Crystal & Space group & Case & Functional & Cell volume per atom [Å³/atom] \\
\hline
Na$_3$WO$_3$F$_3$ & R3, No. 146 & uniaxially strained by -1.2% along [0001] & AM05 & 13.8 \\